r2SCAN with HSE06 band edges gives lutetium stannate (space group Fd-3m, #227) a p-type Fermi-level pinning energy relative to the valence band maximum of 1.07 eV and a depth of the n-type pinning level below E_C of 0.35 eV.
r2SCAN+rVV10 with HSE06 band edges gives SbSiTe3 (space group R-3) a p-type Fermi-level pinning energy relative to the valence band maximum of -0.52 eV.
r2SCAN+rVV10 with HSE06 band edges predicts that ordered Mg0.5Cd0.5Te (space group Pmn21, #31) has a p-type Fermi-level pinning energy relative to the valence band maximum of -0.09 eV and a depth of the n-type pinning level below E_C of 0.08 eV.
r2SCAN+rVV10 with HSE06 band edges gives sulvanite-type Cu3VTe4 (space group P-43m) a p-type Fermi-level pinning energy relative to the valence band maximum of -0.20 eV and a depth of the n-type pinning level below E_C of -0.15 eV.
r2SCAN with HSE06 band edges predicts that cubic boron arsenide has a p-type Fermi-level pinning energy relative to the valence band maximum of -0.98 eV and a depth of the n-type pinning level below E_C of -0.20 eV.
r2SCAN+rVV10 with HSE06 band edges gives ordered Ga0.75Al0.25Sb (space group P-43m, #215) a p-type Fermi-level pinning energy relative to the valence band maximum of -0.74 eV and a depth of the n-type pinning level below E_C of -0.12 eV.
r2SCAN+rVV10 with HSE06 band edges predicts that chalcostibite CuSbS2 (space group Pnma) has a p-type Fermi-level pinning energy relative to the valence band maximum of -0.16 eV and a depth of the n-type pinning level below E_C of 0.63 eV.
r2SCAN with HSE06 band edges gives ordered Mg0.125Cd0.875O (space group P3m1, #156) a p-type Fermi-level pinning energy relative to the valence band maximum of 0.47 eV and a depth of the n-type pinning level below E_C of -2.05 eV.
r2SCAN with HSE06 band edges predicts that calcium ferrite-type magnesium aluminate has a p-type Fermi-level pinning energy relative to the valence band maximum of 1.25 eV and a depth of the n-type pinning level below E_C of 2.16 eV.
r2SCAN with HSE06 band edges gives ε-bismuth(III) oxide a p-type Fermi-level pinning energy relative to the valence band maximum of 1.21 eV and a depth of the n-type pinning level below E_C of 0.55 eV.
r2SCAN+rVV10 with HSE06 band edges gives AsS2 (space group P21, #4) a p-type Fermi-level pinning energy relative to the valence band maximum of -0.10 eV.
r2SCAN with HSE06 band edges predicts that Mg3ZnO4 (space group Cm) (remark: only lower bounds) has a p-type Fermi-level pinning energy relative to the valence band maximum of 0.24 eV and a depth of the n-type pinning level below E_C of -0.85 eV.
r2SCAN with HSE06 band edges predicts that bytízite (Cu3SbSe3) has a p-type Fermi-level pinning energy relative to the valence band maximum of -0.08 eV and a depth of the n-type pinning level below E_C of 0.94 eV.
r2SCAN+rVV10 with HSE06 band edges predicts that ordered CdTe0.25Se0.75 (space group Pmm2, #25) has a p-type Fermi-level pinning energy relative to the valence band maximum of -0.19 eV and a depth of the n-type pinning level below E_C of -0.76 eV.
r2SCAN+rVV10 with HSE06 band edges gives AcCl3 (space group P63/m) (remark: only lower bounds) a p-type Fermi-level pinning energy relative to the valence band maximum of 0.55 eV and a depth of the n-type pinning level below E_C of -0.13 eV.
r2SCAN with HSE06 band edges predicts that θ-aluminium fluoride (remark: only lower bounds) has a p-type Fermi-level pinning energy relative to the valence band maximum of 0.26 eV.